Q: What does PBEsol0 give for a neutral vacant Sc site (Va_Sc) (site 2 of 2) in ScAl2N3 [P3m1, no. 156] (48-site supercell)?
A: The calculated energy gap between occupied and unoccupied states is 1.315 eV and the maximum spin magnetic moment on a single atom is 0.629 μB.

Task: estimate the HSE result for Bi substituting for Ti in a sheet of HfTi2Te6 (1 in 8).
Answer: calculated energy gap between occupied and unoccupied states 0.000 eV

Q: What does HSE give for In at the Sn position (In_Sn) (site 1 of 4) in Sn4GeS4Se [Cm, no. 8] (1 of 12 replaced)?
A: The calculated energy gap between occupied and unoccupied states is 0.000 eV.

Task: estimate the HISS result for Ca2CrPO7 [Cm, no. 8].
Answer: calculated energy gap between occupied and unoccupied states 3.358 eV and maximum spin magnetic moment on a single atom 0.850 μB

Task: estimate the rVV10 result for a neutral vacant Sn site (Va_Sn) in WSnS4 [P-3m1, no. 164] (48-site supercell).
Answer: calculated energy gap between occupied and unoccupied states 0.000 eV

Task: estimate the GGA-PBEsol result for Mo at the Ge position (Mo_Ge) (site 2 of 3) in triclinic CaGe2O5 (1 of 12 replaced).
Answer: calculated energy gap between occupied and unoccupied states 0.308 eV

Q: What does GGA-PBEsol give for Ga6NP2As3 [Pm]?
A: The calculated energy gap between occupied and unoccupied states is 0.000 eV.

Q: What does r²SCAN give for Cr at the Pd position (Cr_Pd) in pyrite-type palladium pernitride (1 of 16 replaced) (remark: doubtful: the moment doesn't fit the electron count, so bands are partly filled on this k-mesh)?
A: The calculated energy gap between occupied and unoccupied states is 0.000 eV.